First-principles data

Calculations on a Zn atom (bonded to 2 Cl, and to 2 O of the surface) of intact adsorbed ZnCl2 on bare non-crystalline InGaZnO₄ (surface coverage 0.86 nm⁻²) with r2SCAN ΔSCF on r2SCAN+rVV10 geometries (remark: its lab check passed, but had no case like this; one small patch, and a learned potential made the glass) yield a core-level Zn 2p3/2 binding-energy shift (relative to the substrate's own line) of 1.22 eV, an initial-state part of the Zn 2p3/2 shift (relative to the substrate's own line) of 1.04 eV and a final-state (screening) part of the Zn 2p3/2 shift (relative to the substrate's own line) of 0.18 eV.